Co28Ni (I-43m) by r²SCAN -> bulk modulus B 218 GPa
Ba5LaSi6 (Pnma) by r²SCAN -> bulk modulus B 35 GPa
YAg2Al2 (P4/nmm) by r²SCAN -> bulk modulus B 91 GPa
C9H9Cl3 (P-1) by r2SCAN+rVV10 -> bulk modulus B 13 GPa
Cs3Zr2I9 (P63/mmc) by r2SCAN+rVV10 -> bulk modulus B 14 GPa
Hf3InC2 MAX phase by r²SCAN -> bulk modulus B 160 GPa
YScRuIr (F-43m) by r²SCAN -> bulk modulus B 147 GPa
YMg3Zn (P21/m) by r²SCAN -> bulk modulus B 48 GPa
Ti2MoSb (P4/mmm) by r²SCAN -> bulk modulus B 153 GPa
Mg5In4 (I4/mmm) by r²SCAN -> bulk modulus B 46 GPa
CaAg2CoF6 (P21/c) by r2SCAN+U -> bulk modulus B 83 GPa
SrCa2Ag6 (P6/mmm) by r²SCAN -> bulk modulus B 46 GPa
NiRh3Ga2 (P-3m1) by r²SCAN -> bulk modulus B 218 GPa
Fe4Ti2O9 (P-1) by r2SCAN+U -> bulk modulus B 192 GPa
Ba2HfSe3S (Immm) by r2SCAN+rVV10 -> bulk modulus B 57 GPa
technetium tetrachloride (TcCl4) (Pbca) by r2SCAN+rVV10 -> bulk modulus B 16 GPa